Simulation summary

| crystal | symmetry | method | remark | result |
|---|---|---|---|---|
| Bi₂Lu | Cmce, orthorhombic | LAK | doubtful: it includes the strain energy of another functional's geometry | E_form -0.21 eV/atom |
| tungsten trisulphide | P4/nmm, tetragonal | rev-vdW-DF2 | without LO-TO splitting | highest Γ-point phonon frequency 532 cm-1 |